DFT results

PtSeS (space group P2_1/c, #14) by LDA → ΔHf -0.24 eV/atom
AuNa2KO2 (space group Pnnm, #58) by MACE-MPA-0 (machine-learned potential) → ΔHf -1.19 eV/atom
Hg3Cd3S3TeSe2 (space group P31m, #157) by PBE+D3(BJ) (remark: doubtful: it includes the strain energy of another functional's geometry) → ΔHf -0.37 eV/atom
InGaSe2 (space group P63mc), sheet, 1 layer by optB88-vdW (remark: doubtful: it includes the strain energy of another functional's geometry) → ΔHf -0.50 eV/atom
corundum V2O3 (space group R-3c) by PBE (remark: doubtful: it includes the strain energy of another functional's geometry) → ΔHf -2.27 eV/atom [measured: formation enthalpy = -1218.8 kJ/mol (hexagonal, 298 K)]
ordered GeTe0.75Se0.25, free-standing 2D crystal by SCAN (remark: doubtful: it includes the strain energy of another functional's geometry) → ΔHf 0.03 eV/atom
Ga5InTe6 (space group Cm, #8) by r²SCAN+D4 (remark: doubtful: it includes the strain energy of another functional's geometry) → ΔHf -0.41 eV/atom
Pd3P2S8 (space group P-3m1, #164), free-standing 2D crystal, 1-layer by PBE+D3(BJ) → ΔHf -0.28 eV/atom
ZnCdMg2SO3 (space group Pm, #6) by PBEsol → ΔHf -1.72 eV/atom
IrPd2NiGe2 (space group P-4m2) by PBE → ΔHf -0.39 eV/atom
calcite CaCO3 by PBE (remark: doubtful: it includes the strain energy of another functional's geometry) → ΔHf -2.30 eV/atom [measured: formation enthalpy = -1207 kJ/mol (trigonal)]
ZnHg3Se2TeS (space group Pm, #6) by PET-MAD-S 1.6 (machine-learned potential) → ΔHf -0.34 eV/atom